First-principles data

[r2SCAN+rVV10] clean (110) surface of RuAl, surface Ru atom (bonded to H, 6 Al and 4 Ru, and to Ge of the adsorbate; 0.1 Å above the adsorbate-free surface's top heavy atom; one of 2 alike) beside reacted GeH4 (split into GeH2 (on Ru) and 2 × H (on Ru)), θ = 1.00 nm⁻² (remark: other products may be lower): d_Ru-H = 1.76 angstrom, shortest Ru–Al bond length = 2.58 angstrom, maximum Ru–Al bond length = 2.66 angstrom, shortest Ru–Ru bond = 2.94 angstrom, longest Ru-Ru bond distance = 3.05 angstrom, Ru–Ge bond length to the adsorbate = 2.48 angstrom
[r2SCAN+rVV10] O(2×2)/Ru(0001) surface with hcp-site O at 1/4 ML coverage, surface Ru atom (bonded to H and 9 Ru, and to Se of the adsorbate; 1.1 Å below the adsorbate-free surface's top heavy atom) beside reacted H2Se (split into HSe (on Ru) and H (on Ru)), θ = 0.99 nm⁻² (remark: other products may be lower): d_Ru-H = 1.83 angstrom, shortest Ru–Ru bond = 2.61 angstrom, longest Ru-Ru bond distance = 2.76 angstrom, Ru–Se bond length to the adsorbate = 2.51 angstrom